antiperovskite Ti3AlC by r2SCAN+D3(BJ)-ATM+SOC -> average DOS within approximately ±0.4 eV of the Fermi level 0.626 states/eV per atom
PtAgCu2 (space group I4/mmm) by DFT (r2SCAN) -> lattice constant a 4.033 Å, lattice constant c 6.797 Å
Fe2Ir2O7 (space group Fd-3m) by DFT (PBEsol) (remark: not the ground state) -> bulk modulus 190 GPa
WMo2O6 (space group P42/mnm), (001)-oriented surface, 12.1-Å-thick slab by hybrid DFT (HSE06) -> average DOS within approximately ±0.2 eV of the Fermi level 0.261 states/eV per atom
LaAuS2 (space group Pmma), (001) surface, 17.3 Å film by DFT (r2SCAN) -> surface energy σ 0.32 J/m^2
SrRu2GeAs (space group I4mm), neutral vacant strontium site, 25-atom cell, μ_i = μ_i(pure element) by DFT (PBEsol) -> formation energy 3.82 eV
Sn2Te5 (space group C2/m), (010)-oriented surface, 4.3-Å-thick slab by DFT (r2SCAN) -> CBM depth below vacuum 3.90 eV
B1 InAs, titanium-for-indium substitution, on 1 of 16 sublattice sites by DFT (PBEsol) (remark: doubtful: a label or description may not fit the structure that was computed) -> average distance from the dopant site to its 6 nearest neighbors 2.612 Å
Sr2Au3Ag (space group Cm), neutral vacant silver site, 24-atom cell, μ_i = μ_i(pure element) by DFT (r2SCAN) -> formation energy 0.54 eV
LiNbO2 (space group R3m), molybdenum-for-niobium substitution, on 1 of 13 sublattice sites by DFT-LDA -> net spin magnetization integrated over the cell 0.989 Bohr magnetons, largest atomic spin magnetic moment 0.251 Bohr magnetons
Sc5Ga3 (space group C2/m), Lu substituting for Sc (site 3 of 4), 1 in 20 by DFT (r2SCAN) -> lattice constant a 8.062 Å, length of lattice vector b 13.99 Å, lattice constant c 5.963 Å, average distance from the dopant site to its 15 nearest neighbors 3.356 Å, relative variation of the volume per atom 0.564 %
B4P3As (space group I-42m) by GFN1-xTB (tight binding) -> mean atomic volume 12.2 A^3/atom
TaMoN (space group P4/nmm) by DFT (PBEsol) -> average DOS within approximately ±0.4 eV of the Fermi level 0.274 states/eV per atom
LiNbO3-type ZnTiO3 (space group R3c), Cr substituting for Zn, 1 in 8 by DFT (PBEsol) (remark: doubtful: the cell isn't fully relaxed) -> energy of substitution -0.05 eV
WMo2Cr (space group F-43m), copper-for-chromium substitution, on 1 of 8 sublattice sites by DFT (PBEsol) (remark: doubtful) -> net spin magnetization integrated over the cell 0.001 Bohr magnetons, largest atomic spin magnetic moment 0.001 Bohr magnetons
Cd4SSe3 (space group Pm), neutral native sulfur interstitial, 32-atom cell, μ_i = μ_i(pure element) by r2SCAN+D3(BJ) -> formation energy 1.31 eV